First-principles data

At the HSE level, a substitutional As impurity at the O site (AsO) in a sheet of OsTlOCl4 (1 of 4 replaced) shows a work function of 6.6 eV.
At the r²SCAN level, a substitutional Cl impurity at the S site (ClS) (site 3 of 3) in Cd3S2Te (space group Fdd2) (1 of 8 replaced) shows a unit-cell edge length a of 8.671 Å, a unit-cell parameter b of 26.13 Å, a c lattice constant of 12.33 Å, a doped-site bond distance d_avg, averaged over the 4 nearest neighbours of 2.814 Å and a relative variation of the volume per atom of 2.781 %.